When intermetallic LaAuCu2 (space group R3m) is calculated with DFT-r2SCAN, the volume per atom is 20.2 Å³/atom.

We ran rVV10 on a neutral H interstitial in Y2GeCl2 (space group R-3m) (35-atom cell, from the pure elements) and found that its E_f is 0.32 eV.

We ran DFT-r2SCAN on TiTa4Mn5 (space group P4/mmm) and found that its ΔHf is -0.14 eV/atom.

We ran DFT-PBEsol on a scandium dopant on a titanium site in intermetallic TiAg4 (space group C2/m) (1 in every 6 substituted) and found that its substitutional energy is -1.32 eV.

When the neutral chlorine self-interstitial in rubidium calcium vanadium chloride (RbCaVCl6) (space group P312) (27-atom supercell, elemental reference states) is calculated with AM05 (remark: doubtful: it includes the strain energy of another functional's geometry), the E_f is -0.67 eV.

When the (101) surface of LaAuO (space group P4/nmm) (7.0 Å film) is calculated with DFT-PBEsol, the conduction band minimum below the vacuum level is 3.09 eV.

When a neutral titanium-on-aluminum antisite defect (next to 8 Al and 4 Nb) in intermetallic Ti3Nb3Al10 (space group Cmmm) (32-atom supercell, elemental reference states) is calculated with DFT-r2SCAN, the E_f is 0.08 eV.

When a (010)-oriented surface of Cd2Zn3Se2Te3 (space group Cm) (8.6 Å thick layer) is calculated with N12-SX, the conduction band minimum below the vacuum level is 3.30 eV.